gaseous Mo(C2H5)I3 | ωB97M-V//ωB97X-D3(BJ) | ground-state spin multiplicity: 3
gaseous W(OH)3Cl2 | ωB97M-V//ωB97X-D3(BJ) | ground-state spin multiplicity: 2